{"formula": "gaseous BMe2(OEt)", "case": "name: ethoxydimethylborane", "xc": "binary-encounter-Bethe (BEB) theory on G0W0 levels//ωB97X-D3(BJ)", "remark": "this method missed its lab check", "maximum total ionisation cross section by electron impact [Å²]": 15.8}
{"formula": "gaseous SiF3(hmds)", "case": "name: (bis(trimethylsilyl)amino)trifluorosilane", "xc": "binary-encounter-Bethe (BEB) theory on Hartree-Fock orbitals with an ωB97M-V threshold", "remark": "this method missed its lab check", "maximum total ionisation cross section by electron impact [Å²]": 28.3}
{"formula": "gaseous Si(NMe2)4", "case": "name: tetrakis(dimethylamino)silane", "xc": "binary-encounter-Bethe (BEB) theory on Hartree-Fock orbitals with an ωB97M-V threshold", "remark": "this method missed its lab check", "maximum total ionisation cross section by electron impact [Å²]": 33.5}
{"formula": "gaseous Ir(acac)(cod)", "case": "name: (acetylacetonato)(1,5-cyclooctadiene)iridium", "xc": "binary-encounter-Bethe (BEB) theory on G0W0 levels//ωB97X-D3(BJ)", "remark": "not checked against measurements", "maximum total ionisation cross section by electron impact [Å²]": 47.2, "electron kinetic energy at the ionisation cross-section peak (E_peak) [eV]": 72}
{"formula": "gaseous B(NHMe)3", "case": "name: tris(methylamino)borane", "xc": "binary-encounter-Bethe (BEB) theory on Hartree-Fock orbitals with an ωB97M-V threshold", "remark": "this method missed its lab check", "maximum total ionisation cross section by electron impact [Å²]": 17.6}
{"formula": "gaseous Al(NCO)", "case": "name: (isocyanato)aluminium", "xc": "binary-encounter-Bethe (BEB) theory on G0W0 levels//ωB97X-D3(BJ)", "remark": "this method missed its lab check", "maximum total ionisation cross section by electron impact [Å²]": 7.95}
{"formula": "gaseous AsH(OMe)", "case": "name: hydrido(methoxo)arsenic", "xc": "binary-encounter-Bethe (BEB) theory on Hartree-Fock orbitals with an ωB97M-V threshold", "remark": "this method missed its lab check", "maximum total ionisation cross section by electron impact [Å²]": 8.38}
{"formula": "gaseous TaF5(NCMe)", "case": "name: (acetonitrile)pentafluorotantalum", "xc": "binary-encounter-Bethe (BEB) theory on G0W0 levels//ωB97X-D3(BJ)", "remark": "not checked against measurements", "maximum total ionisation cross section by electron impact [Å²]": 15.7, "electron kinetic energy at the ionisation cross-section peak (E_peak) [eV]": 104}
{"formula": "gaseous FeS", "case": "name: iron monosulfide", "xc": "binary-encounter-Bethe (BEB) theory on G0W0 levels//ωB97X-D3(BJ)", "remark": "not checked against measurements", "maximum total ionisation cross section by electron impact [Å²]": 9.09, "electron kinetic energy at the ionisation cross-section peak (E_peak) [eV]": 65}
{"formula": "gaseous Pt(allyl)2", "case": "name: bis(allyl)platinum", "xc": "binary-encounter-Bethe (BEB) theory on G0W0 levels//ωB97X-D3(BJ)", "remark": "not checked against measurements", "maximum total ionisation cross section by electron impact [Å²]": 24.7, "electron kinetic energy at the ionisation cross-section peak (E_peak) [eV]": 70}
{"formula": "gaseous YPhCl2", "case": "name: dichloro(phenyl)yttrium", "xc": "binary-encounter-Bethe (BEB) theory on G0W0 levels//ωB97X-D3(BJ)", "remark": "not checked against measurements", "maximum total ionisation cross section by electron impact [Å²]": 25.3, "electron kinetic energy at the ionisation cross-section peak (E_peak) [eV]": 69}
{"formula": "gaseous YH(NHMe)2", "case": "name: hydridobis(methylamido)yttrium", "xc": "binary-encounter-Bethe (BEB) theory on G0W0 levels//ωB97X-D3(BJ)", "remark": "not checked against measurements", "maximum total ionisation cross section by electron impact [Å²]": 17.7, "electron kinetic energy at the ionisation cross-section peak (E_peak) [eV]": 69}
{"formula": "gaseous SiMe(OMe)", "case": "name: methoxo(methyl)silicon", "xc": "binary-encounter-Bethe (BEB) theory on Hartree-Fock orbitals with an ωB97M-V threshold", "remark": "this method missed its lab check", "maximum total ionisation cross section by electron impact [Å²]": 10.6}
{"formula": "gaseous TaF5(py)", "case": "name: pentafluoro(pyridine)tantalum", "xc": "binary-encounter-Bethe (BEB) theory on G0W0 levels//ωB97X-D3(BJ)", "remark": "not checked against measurements", "maximum total ionisation cross section by electron impact [Å²]": 21.6, "electron kinetic energy at the ionisation cross-section peak (E_peak) [eV]": 96}
{"formula": "gaseous TiPhCl3", "case": "name: trichloro(phenyl)titanium", "xc": "binary-encounter-Bethe (BEB) theory on G0W0 levels//ωB97X-D3(BJ)", "remark": "not checked against measurements", "maximum total ionisation cross section by electron impact [Å²]": 27.3, "electron kinetic energy at the ionisation cross-section peak (E_peak) [eV]": 71}
{"formula": "gaseous AlClBr", "case": "name: bromochloroaluminium", "xc": "binary-encounter-Bethe (BEB) theory on Hartree-Fock orbitals with an ωB97M-V threshold", "remark": "this method missed its lab check", "maximum total ionisation cross section by electron impact [Å²]": 10.1}